{"formula": "gaseous CF3CH2", "case": "name: 2,2,2-trifluoroethyl radical", "xc": "binary-encounter-Bethe (BEB) theory on Hartree-Fock orbitals with an ωB97M-V threshold", "remark": "not checked against measurements", "total cross section for ionization by electron impact at 100 eV [Å²]": 6.42, "total cross section for ionization by electron impact at 200 eV [Å²]": 5.86, "total cross section for ionization by electron impact at 500 eV [Å²]": 3.85, "total cross section for ionization by electron impact at 1000 eV [Å²]": 2.45}
{"formula": "NH3 adsorbed at the bare (110) facet of GaP", "case": "adsorbed as the whole molecule, 0.80 per square nanometre", "xc": "r2SCAN+rVV10", "adsorption-induced deformation energy of the surface [eV]": 0.20, "adsorbate strain energy (distortion/interaction analysis) [eV]": 0.01, "interaction energy (E_int) of the distorted fragments, adsorbate and surface [eV]": -1.68, "nonlocal dispersion contribution to the adsorption energy [eV]": -0.13, "ZPE change on adsorption [eV]": 0.12, "highest harmonic vibrational frequency of the adsorbate [cm^-1]": 3538}
{"formula": "amorphous indium gallium zinc oxide with an atomic ratio of In:Ga:Zn = 4:2:3", "case": "O atom (bonded to 1 In, 1 Ga and 1 Zn; to 2 In, 1 Ga and 1 Zn without the defect; 2.30 Å from the defect) at an O vacancy (charge +2; the missing O was bonded to 1 In, 1 Ga and 2 Zn; nearest metals Zn at 2.1 Å, In at 2.5 Å, Ga at 2.6 Å, Zn at 2.7 Å and Zn at 3.5 Å)", "xc": "LAK on r2SCAN geometries", "remark": "such values missed their lab check; a learned potential made the glass; includes a lasting rearrangement of the glass", "NQCC C_Q for ¹⁷O [MHz]": 2.57}
{"formula": "electron ionization of gaseous CoCl with loss of a neutral chlorine atom to leave Co⁺ + 2e⁻", "xc": "ωB97M-V//ωB97X-D3(BJ)", "remark": "not checked against measurements; the double hybrid and the other functionals disagree", "thermochemical reaction threshold ΔE(0 K) [eV]": 11.41}
{"formula": "NH2/OH/NH-terminated a-Si2N2O (1.7, 3.4 and 3.4 groups/nm², respectively)", "case": "etch step (*NH)2(*O)Si(OH) + H2O(g) → (*NH)(*O)Si(OH)2 + *NH2 (H2O breaking the Si-N back bond), at the Si atom initially bonded to two O (1.62, 1.66 Å) and two N (1.70, 1.73 Å), 1.73 Å bond cleaved, 1.18 nm² surface cell", "xc": "RPBE//r2SCAN+rVV10", "remark": "not checked against measurements; its edge-sharing tetrahedra may be unusually reactive; one patch of a glass that a learned potential made; one site of one small amorphous model; the surface is metastable, as it has a lower form", "reaction energy from separated reactants to product [eV]": -0.12}
{"formula": "TiC (titanium carbide)", "sg": "Fm-3m", "case": "tungsten diffusing interstitially", "xc": "optB86b-vdW on r2SCAN geometries", "remark": "not checked against measurements; a lower, disordered structure isn't counted", "Em (3D) [eV]": 1.83, "dissolution energy of W at the rate-limiting saddle point (reference: bulk tungsten) [eV]": 10.71, "energy of the true interstitial relative to the lowest-energy configuration, in which it occupies a host site [eV]": 1.49, "interstitial migration energy Em along a path that never takes a substitutional site [eV]": 1.09}
{"formula": "gaseous SiCl2(SH)", "case": "name: dichloro(sulfanyl)silicon", "xc": "ωB97M-V//ωB97X-D3(BJ)", "remark": "not checked against measurements", "VIE [eV]": 8.48, "IP_ad [eV]": 7.29, "vertical EA [eV]": 1.76, "adiabatic electron affinity (EA_a) [eV]": 2.78, "anion VDE [eV]": 3.60}
{"formula": "gas-phase dissociation SbHMe2⁺ → SbHMe⁺ + CH3", "xc": "ωB97M-V//ωB97X-D3(BJ)", "remark": "not checked against measurements", "energy change on dissociation at 0 K [eV]": 2.23}
{"formula": "clean copper (111) versus OH-terminated amorphous HfO2 (6.7 OH/nm²)", "case": "initial uptake of HfCl4 after the inhibitor iodoethane (100 Pa; a layer with a one-molecule gap in each cell wherever it stays), P_prec = 10 Pa", "xc": "transition-state theory on rev-vdW-DF2//r2SCAN+rVV10 (no better than guessing on published processes)", "remark": "this method missed its lab check on sticking probabilities; first steps on ideal surfaces, not a film's selectivity; one patch of a glass that a learned potential made; the limits are for a further step that takes 1 s or no time; this approach missed its lab check on selectivity; uptake on HfO2 may be too high", "lower bound on the uptake rate on Cu(111) relative to that on HfO2 at 150 °C, as log10": -8.8, "lower bound on the uptake rate on Cu(111) relative to that on HfO2 at 250 °C, as log10": -10.2, "lower bound on the uptake rate on Cu(111) relative to that on HfO2 at 350 °C, as log10": -11.1, "upper estimate of log10 of the uptake rate on Cu(111) relative to HfO2 at 150 °C": 0.0, "upper estimate of log10 of the uptake rate on Cu(111) relative to HfO2 at 250 °C": 0.0, "upper estimate of log10 of the uptake rate on Cu(111) relative to HfO2 at 350 °C": -0.1}
{"formula": "substitutional Mo on one Si site 1.9 Å below the Si-terminated NbSi2(10-12) surface", "xc": "RPBE on rescaled rev-vdW-DF2 geometries", "remark": "the same calculation in rev-vdW-DF2 missed its lab check on pure metals", "substitutional formation energy E_form (Mo supplied by solid molybdenum, Si removed to solid silicon) [eV]": 1.72, "seg. energy (ref. like site at depth 4.1 Å, negative favors this site) [eV]": -0.43}
{"formula": "amorphous indium-gallium oxide (1:1 In:Ga)", "case": "O atom (bonded to 2 In and 1 Ga; 3.17 Å from the defect) at an O vacancy holding one H (charge +1; as H on metal; the missing O was bonded to 1 In and 2 Ga; nearest metals Ga at 1.8 Å, In at 2.0 Å, Ga at 2.7 Å, Ga at 3.0 Å and In at 3.2 Å)", "xc": "r²SCAN", "remark": "such values missed their lab check; a learned potential made the glass; the sign means little, as η is near 1", "NQCC C_Q for ¹⁷O [MHz]": 4.26, "electric-field-gradient (EFG) asymmetry η": 0.93}
{"formula": "MoBr3 (molybdenum tribromide)", "sg": "P63/mcm", "xc": "optB88-vdW//rev-vdW-DF2", "remark": "not checked against measurements; has imaginary modes; open d shells are described poorly without a U", "ΔfH at T = 298 K, harmonic, referenced to Mo(s) + Br2(g) at p(Br2) = 1 bar [eV atom⁻¹]": -0.847}
{"formula": "V_O defect in the interface region of a-HfO2 on a-Al2O3", "case": "4.2 Å from interface 2 in a-Al2O3, coordinated by 3 Al, EF at the a-HfO2 VBM, chemical potential referenced to O2 molecules", "xc": "HSE06", "remark": "one site in one model; not checked against measurements", "ΔHf (q = +1) [eV]": 3.18, "ΔHf (q = 0) [eV]": 6.23}
{"formula": "the gas-phase dissociative ionization e⁻ + Si(iPr)Cl2 → Si(iPr)Cl + Cl⁺ + 2 e⁻", "xc": "B2GP-PLYP-D3(BJ)//ωB97X-D3(BJ)", "remark": "not checked against measurements", "thermochemical reaction threshold ΔE(0 K) [eV]": 16.31}
{"formula": "slab of Si0.5Ge0.5(100) with OH and H bonded to the Si and Ge atoms of each dimer, respectively, on alternating sides of the row", "case": "etch step (*Ge)(*GeH)(*Si)Si(OH) + HF(g) → (*Ge)(*GeH)SiF(OH) + *SiH (HF breaking the Si-Si back bond), central Si, starting bonds to O/Si/Ge/Ge = 1.66/2.36/2.40/2.47 Å, dissociation of the 2.36 Å bond, 1.22 nm² per cell", "xc": "r2SCAN+rVV10", "remark": "one random arrangement of the alloy", "ZPE correction to Ea (adsorbed state → TS) [eV]": -0.15, "change in zero-point energy from the separated reactants to the transition state [eV]": -0.05, "ZPE(adsorbed reactant state) − ZPE(separated reactants) [eV]": 0.1, "ZPE correction to ΔE_rxn (product relative to separated reactants) [eV]": 0.04}
{"formula": "4H-silicon carbide", "sg": "P63mc", "case": "S_C defect, hexagonal C site, spin moment 1 μB in charge state +1 and 0 μB in charge state 0", "xc": "HISS", "remark": "such barriers missed their lab check, and real ones can be far lower", "Marcus barrier for electron capture in charge state +1 [eV]": 0.00}
{"formula": "Si-Si bond oxidation by peracetic acid in water (Si cluster model SiH2F-SiH3)", "case": "3 more waters included explicitly, 1 mol dm⁻³ etchant, oxidation proceeds stepwise", "xc": "ωB97M-V/C-PCM//B3LYP-D4", "remark": "this method missed its lab check", "activation free energy at 25 °C (largest rise from the reactants or any earlier minimum) [kJ mol⁻¹]": 87.0, "log10 of the reaction rate per bond in 1/s from the Eyring equation at 25 °C with 1 M etchant": -2.5}
{"formula": "Cu2O(100) model of the Cu native oxide, with 5.6 bridging OH sites per nm²", "case": "reaction [C4H12NSi]* + Ru(tmm)(CO)3 → [C4H12NSi]Ru(tmm)(CO)2* + CO (Ru(tmm)(CO)3 = tricarbonyl(trimethylenemethane)ruthenium) at a full inhibitor layer of bis(dimethylamino)dimethylsilane (bound by SiMe2(NMe2)2 + H* → SiC4H12N* + C2H7N; 1.4 per nm²), 1.43 nm² periodic slab, gas held at 10 Pa", "xc": "transition-state theory on rev-vdW-DF2//r2SCAN+rVV10", "remark": "not checked against measurements; an unconfirmed saddle; with estimated vibrations", "lg(r_net / s⁻¹) per site, competing pathways excluded, T = 150 °C": -20.7, "lg(r_net / s⁻¹) per site, competing pathways excluded, T = 250 °C": -17.0, "lg(r_net / s⁻¹) per site, competing pathways excluded, T = 350 °C": -14.5}
{"formula": "quartz (silica)", "sg": "P3221", "case": "Cu_i-C_Si, charge 0, spin 1/2, about C2 symmetry, nucleus: Si with 4 O at 1.59 to 1.67 Å, 3.76 Å from the atom with the most spin, mean of 2 alike", "xc": "r2SCAN on HSE06 geometries", "atomic spin population (Voronoi partitioning) [electrons]": 0.001}
{"formula": "InGaZnO4 (IGZO)", "sg": "P2/m", "case": "Pt_Ga defect, no cation disorder, lowest-energy defect geometry at each charge", "xc": "DD-r2SCAN", "remark": "not checked against measurements", "relaxation volume in charge state -1 with the Fermi level at the valence band maximum [Å³]": 7.5, "relaxation volume of the defect with charge -1, electron chemical potential at the CBM [Å³]": 3.8, "rate of change of the formation energy with equibiaxial tensile strain in (001), charge -1, Fermi level at the top of the valence band [meV/%]": -212, "slope of defect formation energy vs. tensile strain, uniaxial stress along [100], charge -1, Fermi level at the valence band edge [meV/%]": 15}
{"formula": "e + AlH(NCO) → H + Al(NCO)+ + 2e (dissociative ionization, gas phase)", "xc": "ωB97M-V//ωB97X-D3(BJ)", "remark": "not checked against measurements", "thermochemical reaction threshold ΔE(0 K) [eV]": 10.61}
{"formula": "cleavage of the Si–N bond by HF in water for the Si(CH3)(NH2)2-NHSiH3 cluster model of SiCN", "case": "associative pathway, 3 additional explicit waters, etchant concentration 1 mol/L", "xc": "ωB97M-V/SMD//B3LYP-D4", "remark": "this method missed its lab check; probably overstates the barrier, as another protonated group would leave first; ωB97M-V's Si-N barriers are far below those from measured etch rates", "Δ‡G at 25 °C (greatest increase from the reactants or any preceding local minimum, counting those off the path) [kJ mol⁻¹]": 66.3, "log10 of the reaction rate per bond in 1/s from the Eyring equation at 25 °C with 1 M etchant": 1.2, "log_10 of the per-bond second-order Eyring rate constant (M⁻¹ s⁻¹) at 25 °C in the dilute limit": 8.6}
{"formula": "regular In-O bond near the a-Al2O3/a-InGaZnO4 interface", "case": "2.0 Å into the amorphous InGaZnO4 from interface 1, total charge 0, reaction: among the atoms of In-O + HF, a step that breaks In-O, In-O, In-O, In-O, Zn-O, O-Al and O-H and forms In-O, In-O, In-F, In-O, O-Al, O-Al and O-H", "xc": "r2SCAN+rVV10", "remark": "one path at one site in one model; not checked against measurements", "IS energy referenced to the separated reactants, neutral site and gas-phase HF [eV]": -1.19, "final-state energy relative to the isolated neutral site and gas-phase HF [eV]": -1.70}
{"formula": "amorphous HfO2 (6.7 F nm⁻²)", "case": "reaction Hf* + 4 F* + 3 HBr(g) → Hf vacancy + HfFBr3(g) + 3 HF(g) at a top Hf atom (originally bonded to 5 F and 1 O), cell area 1.19 nm²", "xc": "ωB97M-V//r2SCAN+rVV10", "remark": "r2SCAN+rVV10 missed its lab check on which materials etch; one patch of a glass that a learned potential made; the surface is metastable, as it has a lower form", "energy change of the overall reaction per etched atom [eV]": 5.06}
{"formula": "interstitial C at the coincidence interface of Al-terminated θ-CuAl2(001) with TiN(001)", "case": "interfacial solute density of one atom per 0.72 nm², 1:4 surface cells in coincidence at 0°, TiN side strained by 0.3% and 0.3%", "xc": "PBEsol", "remark": "the same calculation in r2SCAN missed its lab check; an idealized interface, with no sites tried inside the TiN", "Rice-Wang change in cleavage work per impurity atom (negative when embrittling), impurity left on the TiN side of the cleaved interface [eV]": 0.92}
{"formula": "rutile-structured TiO2 with Al-for-Ti and F-for-O substitutions (1 and 1, respectively, per 8-f.u. supercell)", "case": "(101) epilayer commensurately strained on RuO2, most stable atomic arrangement identified, sp. gr. P1, crystallographic axes of ideal rutile", "xc": "LDA", "remark": "not checked against measurements; for one orientation of the dopants", "unit-cell dimension a [angstrom]": 4.567, "lattice constant b [angstrom]": 4.430, "length of lattice vector c [angstrom]": 2.925, "V/f.u. [Å³]": 29.58, "largest deviation of α, β or γ from 90° [deg]": 0.7}
{"formula": "[In(C2H8N2)(OH)(H2O)3]2+ cation in aqueous media", "case": "octahedral, singlet, ligand bound by 2 amine N; ligand, in any protonation state: ethylenediamine", "xc": "B3LYP-D4/C-PCM with 12 explicit outer waters", "average distance from indium to the coordinated amino nitrogen [angstrom]": 2.279, "mean indium–oxygen distance for coordinated OH⁻ [angstrom]": 2.101, "mean In–O(water) bond distance [angstrom]": 2.251, "H-bond count with outer waters (solute as donor)": 8, "number of hydrogen bonds accepted from outer-sphere water molecules": 3}
{"formula": "dissociation of adsorbed C2H4 into adsorbed CH2CH and an adsorbed H atom on Si-terminated PtSi(011) (axes b < a < c)", "xc": "harmonic transition-state theory on r2SCAN+rVV10//rev-vdW-DF2", "remark": "the same calculation in rev-vdW-DF2 missed its lab check on barriers", "log10 of the forward rate constant in s⁻¹ at 200 °C": -4.3, "log10 of the forward rate constant in s⁻¹ at 300 °C": -1.3, "log10 of the forward rate constant in s⁻¹ at 400 °C": 0.9, "lg(k_rev/s⁻¹) at 300 °C, site-normalised, unit coverages": 0.2, "base-10 logarithm of the reactive sticking coefficient at 300 °C": -0.4}
{"formula": "CH3N(CH3)CH2CHCH2 adsorbed on Al-terminated theta-CuAl2(001)", "xc": "optB88-vdW//rev-vdW-DF2", "remark": "the same calculation in rev-vdW-DF2 missed its lab check on binding energies", "ΔG_ads (harmonic approximation, 200 °C, 10 Pa) [eV]": -0.51, "ΔG_ads (harmonic approximation, 300 °C, 10 Pa) [eV]": -0.20, "ΔG_ads (harmonic approximation, 400 °C, 10 Pa) [eV]": 0.11}
{"formula": "ordered In0.125Al0.875N", "sg": "Cm", "case": "Zn_i defect, atomically ordered alloy", "xc": "DD-RSH-CAM", "remark": "a further charge may be stable; a lower state may be missing; this method missed its lab check", "highest stable charge q [e]": 2, "lowest stable charge state [e]": 0.00}
{"formula": "diamond cubic Si", "sg": "Fd-3m", "case": "Au on Si's site next to interstitial O, charge -1, Cs symmetry, local vibrational mode: the 2nd highest of 2, mostly of atoms other than the defect's O", "xc": "RPBE at r2SCAN's lattice", "vibrational wavenumber in the harmonic approximation using a cell with 64 sites and a single k point [cm^-1]": 577}
{"formula": "CrB-type AlHf", "xc": "r²SCAN", "remark": "not checked against measurements", "percentage Hf s character of the projected density of states at the Fermi level [%]": 1, "Hf p contribution to the projected density of states at the Fermi level [%]": 1, "Hf d contribution to the projected density of states at the Fermi level [%]": 78, "percentage Al s character of the projected density of states at the Fermi level [%]": 2, "Al p contribution to the projected density of states at the Fermi level [%]": 16, "Al d contribution to the projected density of states at the Fermi level [%]": 1}